When Ag1 Cu1 Te3 Ti1 (space group C2/m, monoclinic) is calculated with r2SCAN (remark: no self-trapped carrier was found), the stabilization energy due to electron self-trapping is 0.00 eV and the self-trapping energy E_ST of an electron polaron on a metal or metalloid atom is 0.00 eV. When Cu1 Ga5 Ti4 (space group P4/mmm, tetragonal) is calculated with r2SCAN, the crystallographic density D_x is 6.70 g/cc, the decomposition energy ΔE_d (compound minus competing phases) is 42 meV/atom, the cohesive energy (E_coh) is 4.12 eV/atom and the DOS at E_F is 0.51 per eV per atom. We ran r2SCAN on Ba1 N2 Ti1 (space group P4/nmm, tetragonal) and found that its crystallographic density D_x is 5.55 g/cc, its decomposition energy ΔE_d (compound minus competing phases) is -117 meV/atom and its cohesive energy (E_coh) is 5.60 eV/atom. When the Cu1 Nb1 O3(111) surface (space group C2/m, monoclinic) is calculated with r2SCAN (remark: perhaps lowered by a distortion), the surface formation energy is 0.62 J m⁻². We ran r2SCAN on Fe1 Nb1 Sb1 (space group F-43m, cubic) and found that its heat of formation is -0.26 eV/atom. When Cd2Si2AsP3 (space group C2) is calculated with r2SCAN, the hydrogenic donor binding energy is 32.7 meV, the effective Bohr radius of a hydrogenic donor is 17.5 Å and the ε_static (point-charge screening) is 12.5. When Li2 S4 Sn1 Sr1 (space group I-42m, tetragonal) is calculated with r2SCAN+U ΔSCF, scaled to measurement, the estimated E_abs (Ce³⁺, lowest 4f→5d) is 3.31 eV. We ran r2SCAN+rVV10 on (NH4)2Mg3(SO4)3(OH)2·2H2O (space group Cmc21) and found that its magnetic moment per atom is 0.00 μB per atom. We ran PBEsol on Cu3Nb2O8 (space group P-1) and found that its magnetic moment per atom is 0.00 μB per atom. We ran r2SCAN on O6 Sn2 Zr1 (space group P-31m, trigonal) and found that its crystallographic density D_x is 6.41 g/cc, its decomposition energy ΔE_d (compound minus competing phases) is 99 meV/atom and its cohesive energy (E_coh) is 5.64 eV/atom. We ran r2SCAN on Ho1 Rh2 Sn1 (space group I4/mmm, tetragonal) and found that its shear modulus G is 62 GPa and its Young's modulus (Y) is 165 GPa. When Na3Mg2In3 (space group P-62m) is calculated with r2SCAN+rVV10, the crystallographic density D_x is 3.79 g/cc, the decomposition energy ΔE_d (compound minus competing phases) is 37 meV/atom, the cohesive energy (E_coh) is 2.02 eV/atom and the DOS at E_F is 0.38 per eV per atom.